DFT results

Formula; Case; Theory; Remark; Result
amorphous InGaZnO_x (In/Ga/Zn molar ratio 3/2/1); "O atom (bonded to 3 In and 1 Ga; 3.37 Å from the defect) at interstitial H (charge -1; as a hydroxyl; nearest metals In at 2.6 Å, In at 2.6 Å, Ga at 2.7 Å, In at 2.7 Å and Ga at 3.0 Å)"; HSE06 on r2SCAN geometries; "such values missed their lab check; a learned potential made the glass; it may ionize in a larger cell; metals trap two of the electrons, and in HSE06 such forms are almost never as stable as charge +1"; quadrupole coupling C_Q of ¹⁷O -1.27 MHz
Cd-substituted ZnS in the layered hexagonal phase, kept flat, with Cd at 16.7% cation-site occupancy; stress-free, Zn40Cd8S48 SQS supercell, one configuration; DFT (PBEsol); not checked against measurements; "lattice constant a 4.009 Å; lattice constant c 5.719 Å"